Computed values

Formula & Symmetry & System & Method & Outward relaxation of surface Te atoms relative to the slab center [Å] \\
\hline
HfTe & P-6m2 & (0001) surface plane, terminated by half a plane of Te, with Hf beneath & DFT (r2SCAN) & -0.05 \\